DFT results

- transition state of the gas-phase ligand metathesis of RuOF4 with TiCl4 yielding RuOClF3 and TiCl3F, on the singlet potential energy surface: ωB97X-D3(BJ) absolute frequency of the imaginary mode 269 1/cm, Σq_Hirshfeld (atoms of reactant 1) 0.09 e
- transition state of the gas-phase oxygen transfer Cu(hfac) + N2O → CuO(hfac) + N2, singlet path; hfac: hexafluoroacetylacetonate: ωB97X-D3(BJ) (remark: spin-contaminated) absolute frequency of the imaginary mode 643 1/cm, Σq_Hirshfeld (atoms of reactant 1) 0.24 e, unsigned net spin population on reactant 1's atoms 0.61
- TS of the protolysis Sn(CH3O)Cl3(g) + CH3OH(g) → Sn(CH3O)2Cl2(g) + HCl(g), on the singlet potential energy surface: ωB97X-D3(BJ) absolute frequency of the imaginary mode 318 1/cm, Σq_Hirshfeld (atoms of reactant 1) -0.04 e
- transition state of the gas-phase protolysis Ir(EtCp)(CO)2 + HI → IrI(CO)2 + EtCpH, singlet path; EtCpH: 1-ethylcyclopentadiene: ωB97X-D3(BJ) absolute frequency of the imaginary mode 976 1/cm, Σq_Hirshfeld (atoms of reactant 1) 0.45 e
- first saddle point on the reaction path for Sc–O bond rupture by HF in water-solvated Sc(OH)2(H2O)-OSc(OH)2(H2O) (cluster model for Sc2O3), 3 further explicit waters, etchant at 1 mol/L, a path on which the metal first binds the new group; at this point: Sc-F forms: B3LYP-D4/C-PCM imaginary-mode frequency νi (magnitude) 113 1/cm, angle of the bond being formed to the leaving-group bond 77 °
- TS of the protolysis ZrCl4(g) + PH3(g) → Zr(PH2)Cl3(g) + HCl(g), on the singlet potential energy surface: ωB97X-D3(BJ) absolute frequency of the imaginary mode 580 1/cm, Σq_Hirshfeld (atoms of reactant 1) -0.06 e
- transition state of the gas-phase ligand metathesis of NbF5 with GeH4 yielding NbHF4 and GeH3F, on the singlet potential energy surface: ωB97X-D3(BJ) absolute frequency of the imaginary mode 303 1/cm, Nb–Ge distance for the extra bond between the two reactants 3.17 Å, Nb-Ge MBO (additional reactant–reactant bond) 0.18, Σq_Hirshfeld (atoms of reactant 1) -0.13 e
- transition state of the gas-phase ligand metathesis of RuHCl3 with SiH4 yielding RuH2Cl2 and SiH3Cl, on the singlet potential energy surface: ωB97X-D3(BJ) (remark: spin-contaminated) absolute frequency of the imaginary mode 164 1/cm, Ru–Si distance for the extra bond between the two reactants 2.52 Å, Ru-Si MBO (additional reactant–reactant bond) 0.58, H–Si distance for the extra bond between the two reactants 2.12 Å, H-Si MBO (additional reactant–reactant bond) 0.12, Σq_Hirshfeld (atoms of reactant 1) -0.01 e
- the first transition state in the aqueous cleavage of the Nb-O bond of NbO(OH)2-ONbO(OH)2 (a cluster model of Nb2O5) by HF with H3O⁺, 3 further explicit waters, etchant at 1 mol/L, its parts already together, a path on which the metal first binds the new group; at this point: Nb-F forms and H transfer: B3LYP-D4/C-PCM imaginary-mode frequency νi (magnitude) 70 1/cm, Nb-F distance (forming bond) 2.739 Å, angle of the bond being formed to the leaving-group bond 76 °
- TS of the protolysis Pt(NH2)F5(g) + NH3(g) → Pt(NH2)2F4(g) + HF(g), triplet channel: ωB97X-D3(BJ) absolute frequency of the imaginary mode 204 1/cm, Σq_Hirshfeld (atoms of reactant 1) -0.31 e, net spin population (α − β) on the first reactant moiety 1.09
- transition state of the gas-phase ligand metathesis of WHBr4 with BH3 yielding WH2Br3 and BH2Br, on the doublet potential energy surface, step 2 of 2: ωB97X-V absolute frequency of the imaginary mode 466 1/cm, W–B distance for the extra bond between the two reactants 2.65 Å, W-B MBO (additional reactant–reactant bond) 0.27, H–B distance for the extra bond between the two reactants 1.72 Å, H-B MBO (additional reactant–reactant bond) 0.21, Σq_Hirshfeld (atoms of reactant 1) 0.07 e
- first-order saddle point along the gas-phase abstraction path from RhCl(CO)2 + GeH3 to Rh(CO)2 + GeH3Cl, S = 1/2 pathway: ωB97X-D3(BJ) absolute frequency of the imaginary mode 117 1/cm, Rh–Ge distance for the extra bond between the two reactants 2.61 Å, Rh-Ge MBO (additional reactant–reactant bond) 0.41, Σq_Hirshfeld (atoms of reactant 1) -0.12 e, net spin population (α − β) on the first reactant moiety 0.70
- TS2 structure for aqueous-phase Ta–O scission of TaO(OH)2-OTaO(OH)2 (a molecular model of Ta2O5) by the H2PO4⁻ anion, 3 further explicit waters, etchant at 1 mol/L, a path on which the metal first binds the new group; at this point: H transfer: B3LYP-D4/C-PCM imaginary-mode frequency νi (magnitude) 949 1/cm
- the transition state of the gas-phase oxygen transfer Rh(Me-amd)(CO)2 + N2O → RhO(Me-amd)(CO)2 + N2, singlet path; Me-amd: N,N'-dimethylacetamidinate: ωB97X-D3(BJ) absolute frequency of the imaginary mode 720 1/cm, Rh–N distance for the extra bond between the two reactants 3.83 Å, Rh-N MBO (additional reactant–reactant bond) 0.12, Σq_Hirshfeld (atoms of reactant 1) 0.23 e
- transition state of the gas-phase ligand exchange Ir(Me-amd)(CO)2 + SiH3N(CH3)2 → Ir(N(CH3)2)(CO)2 + SiH3N(C(CH3)(NCH3))(CH3), singlet path, step 1 of 2; Me-amd: N,N'-dimethylacetamidinate: ωB97X-D3(BJ) absolute frequency of the imaginary mode 56 1/cm, Σq_Hirshfeld (atoms of reactant 1) -0.09 e
- the transition state of the gas-phase abstraction Pt(MeCp)(CH3)3 + O → Pt(MeCp)(CH2)(CH3)2 + OH, triplet path: ωB97X-D3(BJ) absolute frequency of the imaginary mode 831 1/cm, Σq_Hirshfeld (atoms of reactant 1) 0.15 e, net spin population (α − β) on the first reactant moiety 0.50
- TS of the protolysis BCl2NH2(g) + NH3(g) → BCl(NH2)2(g) + HCl(g), on the singlet potential energy surface: ωB97X-D3(BJ) absolute frequency of the imaginary mode 322 1/cm, Σq_Hirshfeld (atoms of reactant 1) -0.34 e
- the transition state of the gas-phase oxidative addition RhCl(CO) + H2S → RhH(SH)Cl(CO), triplet path: ωB97X-D3(BJ) absolute frequency of the imaginary mode 603 1/cm, Σq_Hirshfeld (atoms of reactant 1) 0.02 e, net spin population (α − β) on the first reactant moiety 1.60
- fourth transition state for breaking the Si-N bond of Si(NH2)3-NH2 by water with H3PO4 assisting, in aqueous solution, with Si(NH2)3-NH2 as a cluster model of silicon nitride, 3 further explicit waters, etchant at 1 mol/L, associative path; at this point: Si-N breaks: B3LYP-D4/C-PCM imaginary-mode frequency νi (magnitude) 94 1/cm
- TS of the protolysis MoOCl2I2(g) + HI(g) → MoOClI3(g) + HCl(g), on the singlet potential energy surface: ωB97X-D3(BJ) absolute frequency of the imaginary mode 341 1/cm, Σq_Hirshfeld (atoms of reactant 1) -0.11 e
- TS of the protolysis SiH2I2(g) + CH3C(O)OH(g) → SiH2IOC(CH3)(O)(g) + HI(g), on the singlet potential energy surface: ωB97X-D3(BJ) absolute frequency of the imaginary mode 85 1/cm, Σq_Hirshfeld (atoms of reactant 1) -0.29 e
- TS(Al(C2H5)3 + Br → Al(C2H4)(C2H5)2 + HBr, gas-phase abstraction), S = 1/2 pathway: ωB97X-D3(BJ) absolute frequency of the imaginary mode 192 1/cm, Al–Br distance for the extra bond between the two reactants 2.98 Å, Al-Br MBO (additional reactant–reactant bond) 0.26, Σq_Hirshfeld (atoms of reactant 1) 0.10 e, net spin population (α − β) on the first reactant moiety 0.85
- transition state of the gas-phase ligand exchange Ru(CH2CHCH2)2(cod) + BH3 → RuH(CH2CHCH2)(cod) + BH2CH2CHCH2, singlet path, step 1 of 2; cod: 1,5-cyclooctadiene: ωB97X-D3(BJ) absolute frequency of the imaginary mode 179 1/cm, Σq_Hirshfeld (atoms of reactant 1) 0.40 e
- gas-phase silyl-transfer TS leading from the reactants SiF4 and SiHCl3 to the products SiCl3SiF3 and HF, on the singlet potential energy surface: ωB97X-D3(BJ) absolute frequency of the imaginary mode 1112 1/cm, Si–H distance for the extra bond between the two reactants 1.76 Å, Si-H MBO (additional reactant–reactant bond) 0.21, Σq_Hirshfeld (atoms of reactant 1) -0.14 e